Calculated properties

Compound & Symmetry & Functional & Volume [Å^3/atom] \\
\hline
SnGe & I-4m2, No. 119 & MACE-MPA-0 (machine-learned potential) & 24 \\